DFT results

Q: What does DD-PBE0 on HSE06 geometries give for an O self-interstitial in monoclinic ZrO₂ (P2₁/c) (charge +1, spin 1/2, about C1 symmetry, nucleus: Zr with 8 O at 2.07 to 2.59 Å, 2.59 Å from the atom with the most spin) (remark: this charge is never the stable one)?
A: The ⁹¹Zr nuclear quadrupole coupling constant (NQCC) is -26.5 MHz and the atomic spin population (Voronoi partitioning) is -0.004 electrons.